Within r2SCAN molecular dynamics, one impact of a neutral 25 eV H atom on bare W(110) surface (incident along the normal, on a line that passes 0.87 Å from W at the top and 0.84 Å from W 2.1 Å below the top, slab at 0 K, at the moment of the greatest force on the projectile) (remark: one trajectory, not a mean; leaves out the loss to the electrons, which may be larger) is found to have a force on the projectile of 96.2 eV/Å, a distance from the projectile to the nearest W atom of 0.86 Å, a depth of the projectile (below the host's highest atom, negative above it) of 1.94 Å and a kinetic energy of the projectile of 3.18 eV.
Within r2SCAN molecular dynamics, one impact of a neutral 50 eV Ar atom on Mo(110)-(2×1)-O, 0.5 ML O in threefold hollow sites (incident along the normal, aimed at a point 0.1 Å from the highest Mo atom, on a line that passes 1.77 Å from O 1.1 Å above the top and 1.78 Å from O 1.1 Å above the top, slab at 0 K, at the moment of the greatest force on the projectile) (remark: one trajectory, not a mean) is found to have a force on the projectile of 116.6 eV/Å, a distance from the projectile to the nearest Mo atom of 1.37 Å, a depth of the projectile (below the host's highest atom, negative above it) of -1.28 Å and a kinetic energy of the projectile of 7.69 eV.